{"formula": "bare Mo(110)", "case": "reaction [C5H4N]* + Ru(EtCp)2 → EtCp* + [C5H4N]Ru(EtCp)* (Ru(EtCp)2 = bis(ethylcyclopentadienyl)ruthenium) at a full inhibitor layer of pyridine (bound by pyridine → C5H4N* + ½ H2; 4.6 per nm²), less one molecule per cell,, 1.54 nm² cell, gas at 10 Pa", "xc": "transition-state theory on optB88-vdW//r²SCAN+rVV10", "remark": "not checked against measurements; from a constrained structure, not a true saddle; with estimated vibrations", "log10 of the rate constant of the reaction from the adsorbed state in s⁻¹ (250 °C)": -22.8}
{"formula": "rock-salt MgO supercell with 1 of its 16 Mg atoms replaced by Be", "case": "(001) film clamped to the lattice of VN, space group Cm, pseudocubic axes a ≤ b", "xc": "PBEsol on r²SCAN+rVV10 geometries", "remark": "not checked against measurements", "mean Born effective charge of Mg along a [e]": 1.94, "mean Born effective charge of Mg along b [e]": 1.94, "mean Born effective charge of Mg along c [e]": 1.97, "mean Born effective charge of Be along a [e]": 2.11, "mean Born effective charge of Be along b [e]": 2.11, "mean Born effective charge of Be along c [e]": 2.02}
{"formula": "SiHN(CH3)2* fragmentation step giving N(CH3)2* + SiH* on an W(110) slab", "xc": "optB88-vdW//rev-vdW-DF2", "remark": "not checked against measurements", "reaction energy (each species adsorbed separately) [eV]": -0.42}
{"formula": "HF-induced Si–O scission of Si(NHSiH3)2(OH)-OSiH3 (SiON cluster model) in water", "case": "3 additional explicit H₂O, etchant at 1 mol L⁻¹, alternative pathway (associative) rather than the lowest found", "xc": "LC-ωPBE-D3(BJ)/SMD//B3LYP-D4", "remark": "this method missed its lab check", "Gibbs energy barrier at 25 °C (largest rise from the reactants or any minimum reached first) [kJ/mol]": 55.6}
{"formula": "H-transfer step from adsorbed COOH to the Ir(111) surface, COOH* → CO2* + H*", "xc": "rev-vdW-DF2", "remark": "not checked against measurements", "reaction energy (each species adsorbed separately) [eV]": 0.29}
{"formula": "fluorosilicate glass (SiOF) with 7% F (modelled as Si36F8O68)", "case": "reaction Si-F + HCl → Si-Cl + HF of one molecule with one Si-F bond, at one 1.58 Å bond picked as typical, with the attacked Si bonded to F at 1.58, O at 1.60, O at 1.60 and O at 1.62 Å, and the leaving F to 1 Si", "xc": "transition-state theory on r²SCAN+rVV10", "remark": "not checked against measurements; the glass is a bond-switching model; may be several orders of magnitude too high; no tunnelling or back reaction", "log10 of the rate constant in s⁻¹ (once the molecule is beside the bond, 25 °C)": -22.0, "log10 of the rate per bond in s⁻¹ (in equilibrium with the gas at 1 bar, 25 °C)": -22.1}
{"formula": "amorphous SiO2 with 4.1 OH per nm²", "case": "etch step (*O)3SiF + CF2(g) → (*O)2SiF-CF2-*O (CF2 inserting into the Si-O back bond), at a site with one Si that starts bonded to F at 1.56, O at 1.61, O at 1.62 and O at 1.63 Å, whose 1.61 Å bond breaks, 1.45 nm² cell", "xc": "rev-vdW-DF2//r²SCAN+rVV10", "remark": "not checked against measurements; one patch of a glass that a learned potential made; one site of one small amorphous model; the surface is metastable, as it has a lower form", "adsorption energy before reaction (negative if bound) [eV]": -0.38, "reaction energy (from the separated reactants to the product) [eV]": -0.70, "reaction energy (from the separated reactants to the product, at the best site found) [eV]": -1.78}
{"formula": "Al(CH3)I2 on the mixed aluminum/scandium-terminated Al3Sc (111) surface", "xc": "optB88-vdW//rev-vdW-DF2", "remark": "the same calculation in rev-vdW-DF2 missed its lab check", "adsorption energy (negative if bound) [eV]": -2.23, "formation energy (against Al(s), CH4(g), HI(g) and H2(g)) [eV]": -3.74}
{"formula": "CH2C* + O* → CHC* + OH* on Ru(10-15)", "xc": "harmonic transition-state theory on RPBE//rev-vdW-DF2", "log10 of the forward rate constant in s⁻¹ (200 °C, per site at unit coverages)": -1.3, "log10 of the forward rate constant in s⁻¹ (300 °C, per site at unit coverages)": 1.3, "log10 of the forward rate constant in s⁻¹ (400 °C, per site at unit coverages)": 3.1, "log10 of the backward rate constant in s⁻¹ (300 °C, per site at unit coverages)": -0.3}
{"formula": "a-Al2O3 (7.2 F/nm²)", "case": "surface Al atom (bonded to F and 4 O, and to O of the adsorbate; 1.8 Å below the adsorbate-free surface's top heavy atom) beside intact adsorbed MeOH, at a coverage of 0.90/nm²", "xc": "HSE06 ΔSCF on r²SCAN+rVV10 geometries", "remark": "its lab check passed, but had no case like this; one small patch, and a learned potential made the glass; the surface is metastable, as it has a lower form; its calibration, in a metal, may not carry over", "core-level Al 2p3/2 binding energy (from the vacuum level of the adsorbate-free surface, calibrated to one measured line) [eV]": 81.91}
{"formula": "Σ15 (5-12)[11-2] symmetric tilt grain boundary in CsCl-type IrAl", "xc": "RPBE", "remark": "not checked against measurements", "work of separation [J/m²]": 2.95}
{"formula": "the aqueous cleavage of the Ge-O bond of Ge(OH)2F-OGe(OH)3 (a cluster model of GeO2) by HF", "case": "3 further explicit waters, etchant at 1 mol/L, associative path", "xc": "LC-ωPBE-D3(BJ)/SMD//B3LYP-D4", "remark": "this method missed its lab check", "Gibbs energy of the fourth intermediate relative to the separated reactants (adduct, 25 °C) [kJ/mol]": 22.4, "Gibbs energy of the fifth intermediate relative to the separated reactants (adduct, 25 °C) [kJ/mol]": 22.0, "Gibbs energy of the sixth transition state relative to the separated reactants (Ge-O breaks, 25 °C) [kJ/mol]": 24.7, "Gibbs energy of the product complex relative to the separated reactants (25 °C) [kJ/mol]": 5.0}
{"formula": "amorphous InGaZnO4 of low density (5.24 g/cm³)", "case": "O atom (neighbours Zn at 1.95 Å (which has 4 O), Zn at 1.98 Å (4 O), In at 2.09 Å (5 O), In at 2.24 Å (6 O)), defect-free, quenched sample 6", "xc": "r²SCAN ΔSCF", "remark": "not checked against measurements; a learned potential made the glass", "core-level O 1s binding-energy shift (relative to its element's mean in the defect-free film) [eV]": -0.22}
{"formula": "gas-phase reaction La(NEtMe)3 → La(NEtMe)2 + NEtMe", "xc": "PBE0-D3(BJ)", "La-N distance to the leaving ligand in the reactant [Å]": 2.285, "total Wiberg-Mayer bond order to the leaving ligand": 0.94, "relaxed force constant of the bond that breaks [N/m]": 172, "Bader charge on the leaving ligand in the reactant [e]": -0.67, "electronic dissociation energy to unrelaxed fragments [kJ/mol]": 336}
{"formula": "substitutional N at the Ti site 1.1 Å below the Si/Ti-terminated Ti5Si3(0001) surface", "case": "off-site relaxation of N", "xc": "BEEF-vdW on rescaled rev-vdW-DF2 geometries", "remark": "the same calculation in rev-vdW-DF2 missed its lab check on pure metals; not fully relaxed; a whole plane shifted sideways, so it may depend on the slab's size", "substitution energy (N taken from gaseous NH3 minus 3/2 H2, Ti returned to solid Ti) [eV]": 2.51, "segregation energy (from the like site 3.8 Å deep, negative if this site is favored) [eV]": -1.07}
{"formula": "amorphous In-Ga-Zn-O (In:Ga:Zn = 2:1:1)", "case": "O atom (bonded to 4 In; 2.70 Å from the defect) at an O vacancy holding one H (charge +1; as H on metal; the missing O was bonded to 3 In and 1 Zn; nearest metals In at 1.9 Å, In at 2.5 Å, Zn at 2.6 Å, In at 2.7 Å and In at 3.3 Å)", "xc": "LAK on r²SCAN geometries", "remark": "such values missed their lab check; a learned potential made the glass; includes a lasting rearrangement of the glass", "quadrupole coupling C_Q of ¹⁷O [MHz]": -1.88}
{"formula": "wurtzite zinc monoxide", "sg": "P63mc, no. 186", "case": "complex of Zn-site Al and a vacant Zn site, in the lowest-lying minimum on its diffusion path", "xc": "HSE06 hybrid DFT", "remark": "a rival form or path lies close; not checked against measurements", "lowest principal value of the elastic dipole (positive if it expands the crystal) (charge -1, Fermi level at the valence band top) [eV]": -3.3, "middle principal value of the elastic dipole (positive if it expands the crystal) (charge -1, Fermi level at the valence band top) [eV]": -2.7, "highest principal value of the elastic dipole (positive if it expands the crystal) (charge -1, Fermi level at the valence band top) [eV]": -1.2}
{"formula": "second transition state in the aqueous cleavage of the Si-Si bond of Si(SiH3)(OH)2-SiH3 (a cluster model of silicon) by HF with acetic acid", "case": "3 further explicit waters, etchant at 1 mol/L, its parts already together, associative path; at this point: Si-Si breaks and 2 H transfers", "xc": "ωB97M-V/SMD//B3LYP-D4", "Si-Si Wiberg bond order (bond to the leaving group)": 0.22, "intrinsic atomic orbital charge on the central Si [e]": 1.50, "intrinsic atomic orbital charge on the leaving Si [e]": -0.25}
{"formula": "neutral F atom interacting with a neutral Co atom in vacuum", "case": "lowest state identified, atoms colliding head-on, vs. initial relative kinetic energy", "xc": "scalar-relativistic PBE0", "remark": "not checked against measurements", "distance of closest approach (at 1000 eV) [Å]": 0.3933, "distance of closest approach (at 3000 eV) [Å]": 0.2486}
{"formula": "baddeleyite-type hafnium(IV) oxide", "case": "Hf-site W, total magnetic moment 1 μB for q = +1 and 2 μB for q = 0", "xc": "HISS", "mass-weighted displacement ΔQ between the charge states (+1/0) [amu^½ Å]": 1.71, "largest displacement of an atom between the charge states (+1/0) [Å]": 0.10}
{"formula": "a 5-atom Cu cluster on β-Si3N4(10-10) with 4.5 NH2 and 4.5 NH per nm²", "case": "lowest form found, unreacted with the surface", "xc": "r²SCAN+rVV10", "remark": "this method missed its lab check; may include a change of the surface itself; an atom lies within the surface", "energy to detach one atom as an isolated adatom [eV]": 1.67}
{"formula": "amorphous In-Ga-Zn-O (In:Ga:Zn = 2:1:3)", "case": "O vacancy holding one H (charge 0; as H on metal; the missing O was bonded to 3 In and 1 Zn; nearest metals In at 2.0 Å, In at 2.1 Å, Zn at 2.4 Å, Zn at 3.2 Å and Zn at 3.2 Å)", "xc": "LAK on r²SCAN geometries", "remark": "not checked against measurements; a learned potential made the glass; it may ionize in a larger cell; this form is never the stable one in HSE06", "standard deviation of the whole ESR pattern from In, Ga and H hyperfine splittings [mT]": 296.9, "standard deviation of the whole ESR pattern from In, Ga and H hyperfine splittings (without the nucleus that adds most) [mT]": 16.3, "participation ratio of the spin (as a share of a cell of about 160 atoms)": 0.061}
{"formula": "3C-SiC (F-43m) with B on 6.25% of the C sites (3.0×10²¹ cm⁻³)", "case": "periodic array of neutral dopants, at the undoped r2SCAN lattice, no spin-orbit coupling", "xc": "TASK on r²SCAN geometries", "remark": "not checked against measurements; the Fermi level is uncertain", "Fermi level below the valence band edge [eV]": 0.200, "Fermi level below the conduction band edge [eV]": 1.833}
{"formula": "surface decomposition of SiHCl3* to SiCl3* + H* on the Si termination of NbSi2(10-12)", "xc": "harmonic transition-state theory on r²SCAN+rVV10//rev-vdW-DF2", "remark": "the same calculation in rev-vdW-DF2 missed its lab check on barriers; the saddle is mainly another motion than the bond's breaking", "log10 of the forward rate constant in s⁻¹ (200 °C)": 10.7, "log10 of the forward rate constant in s⁻¹ (300 °C)": 10.9, "log10 of the forward rate constant in s⁻¹ (400 °C)": 11.1, "log10 of the backward rate constant in s⁻¹ (300 °C, per site at unit coverages)": 3.3, "log10 of the reaction probability per collision from the gas (300 °C)": -1.9}
{"formula": "cubic Al (aluminium)", "sg": "Fm-3m, no. 225", "case": "(111) biaxial tension, equal in-plane strains, zero out-of-plane normal stress", "xc": "r2SCAN meta-GGA", "biaxial modulus (at small strain) [GPa]": 172}
{"formula": "SOCl2 on a Si(100)-(2×1) slab whose dimer atoms each carry one Cl", "case": "non-dissociative adsorption, θ = 0.85 nm⁻²", "xc": "rev-vdW-DF2//r²SCAN+rVV10", "remark": "not checked against measurements; at best metastable, as a reacted form is lower in r2SCAN+rVV10", "adsorption energy (negative if bound) [eV]": -0.26}
{"formula": "zinc-blende gallium monoarsenide", "sg": "F-43m, no. 216", "case": "As-site Cl, charge state 0, optimized geometry with off-center Cl", "xc": "r2SCAN meta-GGA", "distance from Cl to Ga (the 2 nearest Ga among the neighbors of Cl and of its starting site) [Å]": 2.41, "distance from Cl to Ga (the 3rd to 4th nearest Ga among the neighbors of Cl and of its starting site) [Å]": 2.97}
{"formula": "clean Ge(001)-2×1", "case": "reaction BH3(g) → BH2* + H* (dissociative adsorption; BH2 goes to the Ge atom and H to the Si atom) at the two atoms of one dimer (bare Ge and bare Si), 2.56 nm² cell", "xc": "HSE06-D3(BJ)//r²SCAN+rVV10", "remark": "r2SCAN+rVV10 missed its lab check on barriers", "activation barrier (from the adsorbed state) [eV]": 0.13, "transition-state energy (relative to the separated reactants) [eV]": -1.63}
{"formula": "the gas-phase dissociation W(CO)5(OH2) → W(CO)5 + H2O", "xc": "PBE0-D3(BJ)//ωB97X-D3(BJ)", "remark": "not checked against measurements", "bond dissociation energy at 0 K [eV]": 0.89}
{"formula": "YNi2Ge2", "sg": "I4/mmm", "xc": "r²SCAN + SOC", "remark": "not checked against measurements", "ballistic conductance per area (across the (001) plane) [×10¹⁵ S/m²]": 0.707, "ballistic conductance per area (across the (100) plane) [×10¹⁵ S/m²]": 0.618, "ballistic conductance per area (across the (110) plane) [×10¹⁵ S/m²]": 0.601, "ballistic conductance per area (across the (101) plane) [×10¹⁵ S/m²]": 0.661, "ballistic conductance per area (across the (111) plane) [×10¹⁵ S/m²]": 0.627, "ballistic conductance per area (mean over all planes) [×10¹⁵ S/m²]": 0.667}
{"formula": "amorphous In-Ga-Zn-O (In:Ga:Zn = 3:1:2)", "case": "O atom (bonded to 3 In at 2.05 to 2.15 Å), melt-quench model no. 5, without defects", "xc": "r2SCAN meta-GGA", "remark": "such values missed their lab check; a learned potential made the glass", "quadrupole coupling C_Q of ¹⁷O [MHz]": 5.62, "field-gradient asymmetry η": 0.49}
{"formula": "a-SiC:H (42 at.% H, Si40C44H60)", "case": "reaction Si-C + H2 → Si-H + H-C of one molecule with one Si-C bond, at a representative 1.89 Å Si–C bond, with the attacked Si coordinated by 4 C, and the leaving C by 2 H and 2 Si at 105°, 107° and 115° to that bond", "xc": "transition-state theory on r²SCAN+rVV10", "remark": "not checked against measurements; the glass is a bond-switching model; the highest of 2 saddles; no tunnelling or back reaction", "log10 of the prefactor in s⁻¹ (including the zero-point term, 900 °C)": 11.5}